First-principles data

- YMgIn2 [I-42m]: r²SCAN (remark: the crystal is unstable) energy released on reaction with solid magnesium 0.02 eV per Mg atom
- Er6Pd2Al [Immm]: r²SCAN (remark: the crystal is unstable) energy released on reaction with solid magnesium 0.30 eV per Mg atom
- tetragonal La4Cu5Sb8 [P4mm, tetragonal]: r²SCAN+rVV10 (remark: the crystal is unstable) energy released on reaction with solid magnesium 1.16 eV per Mg atom
- tetragonal LiNi4Cd8 [I4/mmm, tetragonal]: r²SCAN (remark: the crystal is unstable) energy released on reaction with solid magnesium 0.95 eV per Mg atom
- URhSi2 [Pnma]: r²SCAN energy released on reaction with solid magnesium 0.02 eV per Mg atom, relative mass increase Δm/m0 for the first Mg uptake step 6.1 %
- rhombohedral Y2Zn2Te [R-3m, rhombohedral]: r²SCAN energy released on reaction with solid magnesium 0.11 eV per Mg atom, relative mass increase Δm/m0 for the first Mg uptake step 5.2 %
- GdCuAs2 [P4/nmm]: r²SCAN energy released on reaction with solid magnesium 1.20 eV per Mg atom, relative mass increase Δm/m0 for the first Mg uptake step 9.8 %
- Sc2Sn [Pnma]: r²SCAN (remark: the crystal is unstable) energy released on reaction with solid magnesium 0.44 eV per Mg atom